{"formula": "tetragonal Ca5Au4Mg", "sg": "P4/mmm", "xc": "WC", "remark": "doubtful: it includes the strain energy of another functional's geometry", "formation energy [eV per atom]": -0.6}